Formula, Symmetry, Method, Energy of formation [eV/atom]
LiGaOTe, "P3m1, trigonal", PBE, -0.78